- hydroxylated m-ZrO2(-111) (4.5 μ-OH per nm²), band of the O-H stretch of OH bonded to two Zr (the higher in wavenumber of 2 such; one mode per cell) at the reacting site after the step O-H* + HfCl4 → O-HfCl3* + HCl, slab model with a cell area of 1.3 nm²: rev-vdW-DF2 (remark: not checked against measurements; the product may have lower forms) out-of-plane IR intensity per cell 11 km/mol
- elementary step SiCl2N(C(CH3)(NCH3))(CH3)* → SiCl2* + Me-amd* on the silicon-terminated (111) surface of NiSi2, Me-amd: N,N'-dimethylacetamidinate: rev-vdW-DF2 TS N···Si distance (bond cleavage) 3.00 Å, imaginary frequency of the transition state (magnitude, rigid slab) 63 cm-1, Q_ads^TS (Bader, net) -0.73 e, zero-point vibrational energy correction to the forward reaction barrier -0.04 eV